First-principles data

## [Au(OH)(H2O)] species in an aqueous medium, linear, singlet
ωB97M-V/SMD//B3LYP-D4 with 12 explicit outer waters results
mean total intrinsic atomic orbital charge on the outer waters: 0.01 e

## amorphous phase of In-Ga-Zn-O with 1:3:2 cation stoichiometry, O atom (of a hydroxyl; neighbours Ga at 1.91 Å (which has 5 O), Zn at 2.38 Å (5 O), In at 2.44 Å (4 O); H at 0.988 Å; 0.99 Å from the defect) at interstitial H (charge -1; as a hydroxyl; nearest metals Ga at 2.4 Å, Ga at 2.5 Å, Zn at 2.6 Å, Zn at 2.7 Å and In at 2.8 Å)
LAK ΔSCF on r2SCAN geometries results
remark: a learned potential made the glass; metals trap two of the electrons, and in HSE06 such forms are almost never as stable as charge +1; without the cell's charged background, about 0.2 eV higher per unit of positive charge
core-level O 1s binding-energy shift (relative to its element's mean in the defect-free film): -0.10 eV

## gas-phase reaction Al(acac)I2 → Al(CH3)I2 + CH3C(O)CHCO, acac: acetylacetonate
ωB97M(2)//PBE0-D3(BJ) results
remark: not checked against measurements
reaction enthalpy at 298 K: 350.6 kJ/mol

## gas-phase dissociative electron attachment e⁻ + Sn(tBu)(NMe2)2 → Sn(tBu)(NMe2)⁻ + NMe2
PBE0-D3(BJ)//ωB97X-D3(BJ) results
remark: not checked against measurements
thermochemical threshold energy at 0 K: 0.50 eV

## the intermediate in the aqueous cleavage of the Ta-N bond of TaO(OH)2-NHTaO(OH)2 (a cluster model of the oxidised surface of a nitride of Ta) by HF with H3O⁺, 3 further explicit waters, etchant at 1 mol/L, its parts already together, a path on which the metal first binds the new group; at this point: with the bond whole and a new group other than water on the metal
ωB97M-V/SMD//B3LYP-D4 results
Ta-N Wiberg bond order (bond to the leaving group): 0.43
intrinsic atomic orbital charge on the central Ta: 2.03 e
intrinsic atomic orbital charge on the leaving N: -0.93 e
Ta-F Wiberg bond order (new bond): 0.60

## pristine (100) face of TiN, ordered monolayer of the thiol C8H18S (R-SH → RS* + ½ H2, R = octyl), 3.74 molecules per nm², 1 per cell
optB88-vdW on rev-vdW-DF2 geometries results
remark: not checked against measurements
reaction energy per molecule (from the uncoated surface and the gas, negative if favourable): -2.08 eV

## a single Au adatom at an A step (with a square microfacet) of Au(111)
transition-state theory on RPBE with r2SCAN+rVV10's prefactor results
remark: the same calculation in r2SCAN+rVV10 missed its lab check on barriers
rate per path of hopping on the terrace (25 °C): 1.4e+10 s⁻¹
rate per path of hopping on the terrace (100 °C): 3.4e+10 s⁻¹

## monoclinic HfO2, Hf-site Ti, charge -2, spin 1, about C1 symmetry, nucleus: O with 2 Hf at 1.97 to 2.04 Å and 1 Ti at 2.14 Å, 2.14 Å from the atom with the most spin
PBEsol on HSE06 geometries results
isotropic ¹⁷O hyperfine coupling a: 3.49 MHz
axial ¹⁷O hyperfine coupling b (A∥ = a + 2b): -0.56 MHz
quadrupole coupling eQVzz/h of ¹⁷O: 0.54 MHz
net spin on the atom (in its Voronoi cell): 0.043 electrons

## a-SiOCN containing 11 at.% H (Si40O40N18C10H14 cell), one CH4 molecule, at one cell's bottleneck, in a ring of 9 Si, 2 C, 4 N and 3 O atoms, centred 1.66 Å from the nearest atom of the undisturbed glass, closest contact H to H 1.79 Å, at the transition state
r2SCAN+rVV10 results
remark: the glass is a bond-switching model
harmonic wavenumber of the guest with the glass held still (13th highest mode): 290 cm-1
harmonic wavenumber of the guest with the glass held still (14th highest mode): 210 cm-1

## diamond-cubic Ge (Fd-3m), Te migration by the vacancy mechanism, path: the lowest for long-range travel, on Ge's site, paired with a vacancy of Ge, charge -2
DFT-r2SCAN results
remark: this method missed its lab check
migration barrier at a hydrostatic volume change of -1.5%: 1.338 eV
migration barrier at a hydrostatic volume change of +1.5%: 1.341 eV
migration barrier at -2% biaxial strain in the (001) plane in the most favourable orientation: 1.312 eV
migration barrier at +2% biaxial strain in the (001) plane in the most favourable orientation: 1.333 eV
migration barrier at -1% strain under uniaxial stress along [110] in the most favourable orientation: 1.320 eV
migration barrier at +1% strain under uniaxial stress along [110] in the most favourable orientation: 1.314 eV

## the gas-phase dissociation Si(CF3)Cl3 → Si(CF3)Cl2 + Cl
ωB97M-V//ωB97X-D3(BJ) results
remark: not checked against measurements
bond dissociation energy at 0 K: 4.81 eV

## Si3N4 (P63/m), β-Si3N4-type structure, in tension along [2-1-13], other stresses relaxed
RPBE results
remark: not checked against measurements
engineering tensile strain at the peak stress: 19.4 %